DFT results

When an unsupported (110) nanosheet comprising 6 cationic layers of t-HfO2 (P42/nmc) (orientation given for a 3.6 × 3.6 × 5.2 Å bulk cell, top and bottom each with 1 × (O exchanged for 2 F) per 26 Å²) is calculated with one-shot HSE06 on r²SCAN+rVV10 orbitals and geometries (remark: not checked against measurements), the E(parent bulk) − E(monoclinic P21/c bulk) is 155.5 meV per cation.
We ran HSE06 on r²SCAN+rVV10 geometries on a freestanding (100)-oriented cubic Fm-3m ZrO2 thin film with a thickness of 4 cation layers (unpassivated) (remark: not checked against measurements) and found that its E(parent bulk) − E(monoclinic P21/c bulk) is 169.9 meV per cation.